Calculations on an As vacancy in the core of a perfect screw dislocation in cubic GaAs in #216 (Burgers vector 1/2⟨110⟩, line along ⟨110⟩, core structure: glide set, reconstructed with a double period, one defect per 16.0 Å of line) with HSE06 on r2SCAN geometries (remark: the same calculation in r2SCAN missed its lab check in Si) yield a dislocation binding energy for a Fermi level 0.17 eV above the valence band maximum, positive if attractive of 1.78 eV and a dislocation binding energy for a Fermi level 1.16 eV above the valence band maximum, positive if attractive of 2.32 eV.

With RPBE on r2SCAN geometries, we obtain for Ga on N's site in TiAlN2 in I41/amd (an ordered alloy) (remark: not checked against measurements) a Ga impurity formation energy, referenced to bulk Ga and N2 of 8.59 eV.

Calculations on gaseous AlF3(CO) (name: carbonyltrifluoroaluminium) with G0W0@ωB97X-D3(BJ)//ωB97X-D3(BJ) yield a binding energy of occupied level 1 counted down from the HOMO, degenerate levels counted once of 14.6 eV.

Calculations on Sn-substituted anatase TiO2 (I41/amd) ([Sn] = 1.8×10²¹ cm⁻³, 6.25% of Ti sites) (neutral dopants arranged periodically, fixed undoped r2SCAN cell, without spin-orbit interaction) with HSE06 on r2SCAN geometries (remark: not checked against measurements) yield a free carriers per dopant in the host bands of 0.00, a theoretical undoped host band gap of 3.605 eV and a theoretical Eg between filled and empty bands (doped supercell, sampled k-points) of 3.690 eV.

With DFT-r2SCAN, we obtain for La on Hf's site next to interstitial Cu in monoclinic HfO2 in P21/c (net spin 1 μB at charge +1 and 0 μB at charge 0) (remark: this method missed its lab check) a charge-state transition level (+/0) referenced to the VBM of 1.89 eV and a charge-state transition level (+/0) under the CBM of 2.69 eV.

With optB86b-vdW on r2SCAN geometries, we obtain for Pt at the N position (Pt(N)) in hexagonal TaN in #189 (remark: not checked against measurements; may not be converged with the cell's size) a Pt impurity formation energy, referenced to bulk Pt and N2 of 7.71 eV.

With HSE06 on r2SCAN+rVV10 geometries, we obtain for an NbOI2-type monolayer of TiOF2 (relaxed from a polar start) (remark: not checked against measurements; the polar form is unstable; another form is lower than the polar one) a VBM at Γ relative to the vacuum level above of -9.190 eV and an EC(Γ) − E_vac,top of -4.477 eV.

Calculations on In_2 on clean W-terminated WC(0001) (minimum-energy surface-parallel geometry) with r2SCAN+rVV10 yield a minimum In-In interatomic distance in the cluster of 3.03 Å, a closest contact with a surface W atom of 2.84 Å, a Σq_Bader over the cluster atoms of 0.18 e, a Σm_Hirshfeld over the cluster atoms (spin only) of 0.4 Bohr magnetons and a metal–support adhesion energy of the whole cluster, with the free cluster held in its adsorbed shape (positive if bound) of 4.99 eV.

With r2SCAN ΔSCF on r2SCAN+rVV10 geometries, we obtain for an N atom (in C7H11NZr; bonded to 2 C and Zr, and to Zr of the surface) of the adsorbed product of the step O-H* + O-Zr(C5H5)(NMe2)2* → (O)2Zr(C5H5)(NMe2)* + HNMe2 (earlier: ZrCp(NMe2)3 binds at O-H and loses NMe2 as HNMe2) on hydroxylated monoclinic ZrO2(-111), with 4.5 bridging OH per nm² (coverage 0.75 per nm²) (remark: its lab check passed, but had no case like this; the product may have lower forms) a N 1s core ionization energy (relative to the vacuum level of the surface with no adsorbate, calibrated using one experimental peak) of 402.55 eV.

With r2SCAN+rVV10, we obtain for the ligand transfer F* + TiCl4 → Cl* + TiFCl3, which hands Cl to a top Y atom (originally bonded to 3 O and 3 F) on fluorine-terminated bixbyite-type Y2O3(111) with a F surface density of 3.1 nm⁻² (cell area 1.94 nm²) (remark: this method missed its lab check on barriers; the ligand ends on another atom; the products lie above the transition state; the reagent may bind far more strongly at the surface's O; the saddle covers only part of the step) an overall activation energy with desorption included, taken as the largest climb from any state to a later one of 1.98 eV.

With DFT-r2SCAN, we obtain for an O atom (bonded to 2 In and 1 Ga; to 2 In and 2 Ga without the defect; 1.67 Å from the defect) at interstitial H (charge -1; as a hydroxyl; nearest metals Ga at 2.4 Å, In at 2.5 Å, In at 2.6 Å, In at 2.6 Å and In at 2.9 Å) in non-crystalline In-Ga oxide of metal composition In:Ga = 2:1 (remark: not checked against measurements; a learned potential made the glass; it may ionize in a larger cell; metals trap two of the electrons, and in HSE06 such forms are almost never as stable as charge +1; without the cell's charged background, about 0.2 eV higher per unit of positive charge; with the core hole its sign may differ) an initial-state oxygen 1s core-electron binding energy minus its mean value in the film without defects of 0.30 eV and an O 1s binding energy shift without final-state effects, relative to the same atom in the absence of the defect of 0.03 eV.

Calculations on the reaction O-H* + SiI4 → O-SiI3* + HI (first ligand exchange) on (101) surface of α-cristobalite SiO2 with 4.9 Q³ silanols per nm² (simulation cell of area 1.63 nm²) with transition-state theory on RPBE//r2SCAN+rVV10 (remark: r2SCAN+rVV10 missed its lab check on barriers) yield a decadic logarithm of the rate of passage over the barrier (s⁻¹ per empty site) starting from gas at 1 Torr and 100 °C of -22.6, a decadic logarithm of the rate of passage over the barrier (s⁻¹ per empty site) starting from gas at 1 Torr and 200 °C of -18.0, a decadic logarithm of the rate of passage over the barrier (s⁻¹ per empty site) starting from gas at 1 Torr and 300 °C of -15.0 and a decadic logarithm of the rate of passage over the barrier (s⁻¹ per empty site) starting from gas at 1 Torr and 400 °C of -12.8.

Calculations on an O atom (neighbours In at 2.06 Å (which has 5 O), In at 2.07 Å (5 O), In at 2.14 Å (5 O); 1.8 Å from the defect) at an O vacancy with one H 3.2 Å away (charge 0; as H on metal; the missing O was bonded to 4 In; the metals nearest to the vacant site are In at 1.9 Å, In at 2.0 Å, In at 2.4 Å, In at 3.8 Å and In at 3.8 Å) in non-crystalline In-Ga oxide of metal composition In:Ga = 3:1 with LAK on r2SCAN geometries (remark: not checked against measurements; a learned potential made the glass; it may ionize in a larger cell; this form is never the stable one in HSE06) yield a one-third of the trace of the ¹⁷O hyperfine tensor of -52.4 MHz, a smallest-magnitude principal value of the ¹⁷O hyperfine tensor of -45.8 MHz, a ¹⁷O HFC tensor principal value of intermediate magnitude of -46.3 MHz and a largest-magnitude principal value of the ¹⁷O hyperfine tensor of -65.0 MHz.

With r2SCAN+rVV10, we obtain for a Cl atom (bonded to Mo, and to Pt of the surface; Cl-Mo 2.37 Å, Cl-surface Pt 2.53 Å) of intact adsorbed MoO2Cl2 on adsorbate-free Pt (111) facet (0.94 nm⁻² coverage) (remark: partly dissociated, with a bond stretched by over 18%) a height relative to the topmost heavy atom of the surface before adsorption of 2.6 Å.

Calculations on a Hf atom (bonded to 7 O at 2.02 to 2.55 Å; 1.9 Å into the amorphous HfO2 from the SiO2/HfO2 interface nearest the channel's upper face) in a stack of film of HfO2 on nitrided-SiO2/Si(001) with DFT-HSE06 (remark: one small model of the interface) yield a ground-state intrinsic atomic orbital charge q_IAO of Hf of 1.61 e.

Calculations on SiH3SiH2SiH2 on Si-terminated tetragonal WSi2(112) with 12.9 preadsorbed O atoms per nm² (A = 1.24 nm²) with rev-vdW-DF2 (remark: the surface itself rearranges; may include a further rebuilding of the surface) yield a Bader net charge Q_ads of -0.02 e, a ΔΦ (after minus before adsorption) of -0.63 eV and a largest harmonic frequency of the adsorbed species of 2187 1/cm.